First-principles data

- Sr4Zr3SnO12 [P4/m]: rigid-ion Morse (force field) (remark: doubtful: the cell and its end members may not have kept one structure) energy of mixing from SrSnO3 and SrZrO3 in the I4/mcm structure 1.178 meV/atom